Calculated properties

[SOGGA11] W3SiO8 (C222): electronic density of states near the Fermi level (within about 0.4 eV) = 0.249 states/eV per atom, formation energy referenced to the I41/amd phases of WO2 and SiO2 = 71.26 meV/atom
[MACE-MPA-0+D3(BJ) (machine-learned potential)] LiCa2NSe (P4/mmm), Ge substitutional on N (Ge_N), 1 in 8: ΔE_sub = 4.5 eV
[N12] BaCrP2O7 (P-1): total magnetic moment per atom = 0.4 μB per atom
[PBEsol] MnFe2PtNi12 (I4/mmm), neutral Mn-on-Ni antisite (next to 4 Fe and 8 Ni), 32-atom cell: electronic density of states near the Fermi level (within about 0.4 eV) = 1.093 states/eV per atom, spin polarization around the Fermi energy = -27.09 %, M_tot per cell = 35.2 μ_B, maximum atom-resolved spin moment = 3.366 μ_B
[MS1] TaSe3 (P21/m), Y substitutional on Ta (Y_Ta) (site 2 of 2), 1 in 8 (remark: doubtful: it includes the strain energy of another functional's geometry): ΔE_sub = -1.3 eV
[HSE06] Sc8PdCu2 (C2/m), (110) surface, 4.5 Å film: E_vac − E_F = 3.1 eV
[LDA (VWN)] ScPdSn (P-62m): electronic density of states near the Fermi level (within about 0.4 eV) = 0.438 states/eV per atom
[HSEsol] MgBe2P2 (P-3m1): computed E_g^dir = 3.489 eV
[PBEsol] ordered K0.6Na0.4I (Immm): bulk elastic modulus = 14 GPa
[r2SCAN] MnVP2O8F2 (P-1), neutral Mn antisite on the P site (Mn_P), 28-atom cell: M_tot per cell = 10 μ_B, maximum atom-resolved spin moment = 3.433 μ_B
[HSE06+D3(BJ)] TaV2SnS8 (P2/m): maximum atom-resolved spin moment = 1.806 μ_B
[optB88-vdW] SrAg2Zn2 (P4/nmm), (100) face, 4.5 Å film (remark: doubtful): electronic density of states near the Fermi level (within about 0.2 eV) = 0.428 states/eV per atom
[r²SCAN+SOC] CdZn2Te3 (Cmc21) (remark: doubtful: it includes the strain energy of another functional's geometry): ΔH_f = -0.5 eV/atom
[DD-r²SCANH] SbS2 (C2/m), Bi substitutional on Sb (Bi_Sb) (site 2 of 2), 1 in 12: computed largest gap near E_F = 1.681 eV, computed gap between the highest occupied and lowest unoccupied levels = 1.681 eV
[PBEsol] Ti3WAl2C2 (P3m1), Ag substituting for Ti (site 2 of 3), 1 in 12: ΔE_sub = 4.0 eV
[MS0] CaLaNiCu (Amm2), (010) face, 5.9 Å film: computed energy band gap = 0.0 eV